First-principles data

Crystal & Space group & Case & Theory & Remark & Result \\
\hline
cubic hafnium carbide & Fm$\bar{3}$m, no. 225 & Ti impurity, element-rich limits at μ$_i$ = μ$_i$(pure element) or where a vacancy formation energy reaches zero, other compounds neglected & PBEsol on r²SCAN geometries & the same calculation in r2SCAN missed its lab check; this route is in doubt & equilibrium activation energy of diffusion by Hf vacancies, from its most stable site (Hf-rich) 13.35 eV; equilibrium activation energy of diffusion by Hf vacancies, from its most stable site (C-rich) 12.13 eV \\
hexagonal hafnium diboride & P6/mmm, no. 191 & Rh impurity, element-rich limits at μ$_i$ = μ$_i$(pure element) or where a vacancy formation energy reaches zero, other compounds neglected & optB86b-vdW on r²SCAN geometries & the same calculation in r2SCAN missed its lab check; may not be converged with the cell's size; this route is in doubt & equilibrium activation energy of diffusion by Hf vacancies, from its most stable site (Hf-rich) 11.08 eV; equilibrium activation energy of diffusion by Hf vacancies, from its most stable site (B-rich) 6.10 eV \\